Simulation summary

compound  method  remark  ΔG_ads (harmonic approximation, 200 °C, 10 Pa) [eV]  ΔG_ads (harmonic approximation, 300 °C, 10 Pa) [eV]  ΔG_ads (harmonic approximation, 400 °C, 10 Pa) [eV]
HCN adsorbate on NiAl(100), Al-terminated  r²SCAN+rVV10//rev-vdW-DF2  the same calculation in rev-vdW-DF2 missed its lab check on binding energies  -1.30  -1.04  -0.78
ZrCl₃/D0_23-ZrAl₃(110) (Al-terminated)  RPBE//rev-vdW-DF2  the same calculation in rev-vdW-DF2 missed its lab check on binding energies  -0.43  -0.16  0.12
adsorbed Rh(CH₂CHCH₂)₃ on Rh(100)  rev-vdW-DF2  this method missed its lab check on binding energies; a bond is so stretched that an adsorbate may be little more than its pieces  -2.96  -2.67  -2.39
atomic Cl adsorbed on Al/Cu-terminated θ-CuAl2(101)  r²SCAN+rVV10//rev-vdW-DF2  the same calculation in rev-vdW-DF2 missed its lab check on binding energies  -3.02  -2.81  -2.61